When C diffusion along the (21-31) twin boundary in hcp Ru is calculated with RPBE (remark: the same calculation in r2SCAN missed its lab check), the activation enthalpy of diffusion in the [1̄21̄3̄] direction, including any defect formation enthalpy is 0.38 eV, the activation energy including any defect formation (in the plane, perpendicular to [-12-1-3]) is 1.20 eV, the activation energy in the easiest direction minus the bulk value is -1.01 eV and the activation energy of the triple product sδD_gb minus that of bulk diffusion (easiest direction) is -2.27 eV.
We ran r2SCAN on C migration in bulk fcc Ir (remark: this method missed its lab check) and found that its sum of migration energy and any defect formation energy is 1.55 eV.
When Si GB diffusion in fcc Cu (along the Σ3(112)[11̄0] STGB) is calculated with PBEsol (remark: the same calculation in r2SCAN missed its lab check), the activation enthalpy of diffusion in the [11̄0] direction, including any defect formation enthalpy is 1.34 eV, the activation enthalpy of diffusion in the [111̄] direction, including any defect formation enthalpy is 1.62 eV, the activation energy in the easiest direction minus the bulk value is -0.52 eV and the activation energy of the triple product sδD_gb minus that of bulk diffusion (easiest direction) is -0.67 eV.